compound & case & method & remark & surface excess energy per unit area, averaged over the top and bottom surfaces and referenced to the crystal and free NH$_{3}$ and H$_{2}$O at 0 K [J m-2] \\
\hline
unsupported (110) nanosheet comprising 6 cationic layers of t-HfO$_{2}$ (P42/nmc) & Miller indices referred to a 3.6 × 3.6 × 5.2 Å cell, NH substituted for O, 1 per 26 Å² surface cell on each side & one-shot HSE06 on r2SCAN+rVV10 orbitals and geometries & not checked against measurements; the film left that phase as it relaxed, and what it became depends on the search & 1.669 \\